[RPBE//rev-vdW-DF2] CHNH2* fragmentation step giving NH2* + CH* on an Mo(321) slab: activation barrier from the adsorbed reactant = 0.61 eV
[RPBE//rev-vdW-DF2] SiHOH* fragmentation step giving OH* + SiH* on an Ru(10-11) slab: activation barrier from the adsorbed reactant = 0.91 eV
[RPBE//rev-vdW-DF2] formation of Mo* and Cl* from MoCl* on Si-terminated tetragonal MoSi2(112) precovered with 12.1 × 10¹⁴ O atoms/cm², A = 1.24 nm² (remark: the surface itself rearranges; the layer rearranges into a higher form than its reference, and a lower one may exist; an adsorbed atom has sunk below the surface; the layer has a lower arrangement that the search missed; the saddle has no imaginary mode on a rigid slab; may include a further rebuilding of the surface): activation barrier from the adsorbed reactant = 0.05 eV
[r²SCAN+rVV10//rev-vdW-DF2] CHCHCCHCH* → CHCHC* + C2H2* step on the Ni-terminated (100) facet of δ-Ni2Si, indexed with b < a < c (remark: the same calculation in rev-vdW-DF2 missed its lab check): activation barrier from the adsorbed reactant = 1.32 eV
[r²SCAN+rVV10//rev-vdW-DF2] SiCl2I2* dissociation into SiClI2* and Cl* on the Si-terminated C49-TiSi2(021) surface (a < c < b) (remark: the same calculation in rev-vdW-DF2 missed its lab check; a lower path, on which other bonds change too, may exist): activation barrier from the adsorbed reactant = 0.55 eV, energy of the transition state relative to the gas-phase reactant = 0.06 eV
[r²SCAN+rVV10//rev-vdW-DF2] the reaction OCH(O)NCHO* → NCHO* + HCOO* on Cu(111) (remark: the same calculation in rev-vdW-DF2 missed its lab check): activation barrier from the adsorbed reactant = 0.53 eV
[r²SCAN+rVV10//rev-vdW-DF2] Rh(CH2CHCH2)(CO)2* fragmentation step giving Rh(CO)2* + CH2CHCH2* on an Rh(111) slab (remark: the same calculation in rev-vdW-DF2 missed its lab check; DFT didn't follow the whole path; the slab's lower magnetic state isn't used): activation barrier from the adsorbed reactant = 0.50 eV, energy of the transition state relative to the gas-phase reactant = -3.28 eV
[r²SCAN+rVV10//rev-vdW-DF2] reaction Ir(CH2CHCHCH2)(Cp)* → Ir(CH2CHCHCH2)* + (Cp)* on Ir(111) (remark: the same calculation in rev-vdW-DF2 missed its lab check; the saddle is mainly another motion than the bond's breaking): activation barrier from the adsorbed reactant = 0.62 eV, energy of the transition state relative to the gas-phase reactant = -0.71 eV
[rev-vdW-DF2] CH3CH2C* → CH3CHC* + H* on Co(0001) (remark: this method missed its lab check): activation barrier from the adsorbed reactant = 0.58 eV